DFT results

With HISS+SOC, we obtain for BaAgSbSe3(010) surface (P2_1/m, monoclinic) (t_film = 12.7 Å) (remark: doubtful: it includes the strain energy of another functional's geometry) a surface energy γ of 0.4 J/m².
With GGA-PBEsol, we obtain for a substitutional Ga impurity at the Pt site in Ir-Pt compound Ir2Pt (I4/mmm, tetragonal) (sublattice concentration 1/9) a ΔE_sub of -1.0 eV.